At the r2SCAN ΔSCF level, an O atom (neighbours Ga at 1.89 Å (which has 4 O), Ga at 2.00 Å (3 O), In at 2.16 Å (5 O); 2.86 Å from the defect) at an O vacancy (charge 0; the missing O was bonded to 1 Ga and 2 Zn; nearest metals Ga at 1.4 Å, Zn at 1.6 Å, Zn at 2.4 Å, Zn at 3.2 Å and In at 3.5 Å) in amorphous InGaZnO4 with a low mass density of 5.24 g cm⁻³ (remark: not checked against measurements; a learned potential made the glass) shows a ΔBE(O 1s) relative to the O mean in the defect-free film of 0.03 eV.